Calculations on a slab cut parallel to the (110) plane of Sc₃GaO (about 13 Å thick (on the ordered crystal's own axes), with In for the outermost Sc) with hybrid DFT (HSE06) yield a calculated E_gap of 0.00 eV.
With HISS, we obtain for the (100) surface of Ca2CrN3 (P-1) (4.7 Å film) a calculated E_gap of 2.25 eV.